Simulation summary

Within r²SCAN+SOC, NbTe4 (P4/mcc) (r2SCAN structure) (remark: without dispersion, so weakly bound layers or chains may lie too far apart) is found to have a ballistic conductance per area (across the (001) plane) of 0.245 ×10¹⁵ S/m², a ballistic conductance per area (across the (100) plane) of 0.111 ×10¹⁵ S/m², a ballistic conductance per area (across the (110) plane) of 0.112 ×10¹⁵ S/m², a ballistic conductance per area (across the (101) plane) of 0.200 ×10¹⁵ S/m² and a ballistic conductance per area (across the (111) plane) of 0.174 ×10¹⁵ S/m².
cubic Sc3PbC (Pm-3m) (relaxed using the r2SCAN functional) was studied in DFT (PBEsol), where its ballistic conductance per area (across the (001) plane) equals 0.386 ×10¹⁵ S/m², its ballistic conductance per area (across the (110) plane) equals 0.361 ×10¹⁵ S/m² and its ballistic conductance per area (across the (111) plane) equals 0.360 ×10¹⁵ S/m².
Within DFT (PBEsol), orthorhombic Ga (elemental gallium) (Cmcm) (r2SCAN-relaxed structure, a < c < b) (remark: the lattice has imaginary phonons at 295 K in one or more functionals) is found to have a ballistic conductance per area (across the (111) plane) of 1.13 ×10¹⁵ S/m².
hcp Hf (P63/mmc) (r2SCAN structure) was studied in DFT (PBEsol), where its ballistic conductance per area (across the (0001) plane) equals 0.601 ×10¹⁵ S/m², its ballistic conductance per area (across the (10-10) plane) equals 0.518 ×10¹⁵ S/m², its ballistic conductance per area (across the (11-20) plane) equals 0.528 ×10¹⁵ S/m² and its ballistic conductance per area (across the (10-11) plane) equals 0.536 ×10¹⁵ S/m².
Li13Sn5 (P-3m1) (r2SCAN structure) was studied in LAK, where its ballistic conductance per area (across the (0001) plane) equals 0.213 ×10¹⁵ S/m², its ballistic conductance per area (across the (10-10) plane) equals 0.334 ×10¹⁵ S/m², its ballistic conductance per area (across the (11-20) plane) equals 0.330 ×10¹⁵ S/m² and its ballistic conductance per area (across the (10-11) plane) equals 0.325 ×10¹⁵ S/m².
Sc3As2 (Pnma) (r2SCAN structure, axes b < a < c) was studied in r2SCAN meta-GGA, where its ballistic conductance per area (across the (111) plane) equals 0.303 ×10¹⁵ S/m².
Within r2SCAN meta-GGA, orthorhombic Hf2CuSi4 (Cmcm) (geometry optimized at the r²SCAN level, axis convention c < a < b) is found to have a ballistic conductance per area (across the (111) plane) of 0.352 ×10¹⁵ S/m².
Nb5Si3B (P63/mcm) (r2SCAN structure) was studied in r²SCAN+SOC, where its ballistic conductance per area (across the (0001) plane) equals 0.478 ×10¹⁵ S/m², its ballistic conductance per area (across the (10-10) plane) equals 0.421 ×10¹⁵ S/m², its ballistic conductance per area (across the (11-20) plane) equals 0.421 ×10¹⁵ S/m² and its ballistic conductance per area (across the (10-11) plane) equals 0.456 ×10¹⁵ S/m².